DFT results

β-Si3N4 (space group P63/m), Al on Si's site next to C on Si's site, charge 0, spin 1/2, about C1 symmetry; DD-PBE0 on HSE06 geometries; spin population summed over all Al atoms 0.00 electrons; spin population summed over all C atoms 0.00 electrons; spin population summed over all N atoms 0.98 electrons; spin population summed over all Si atoms 0.02 electrons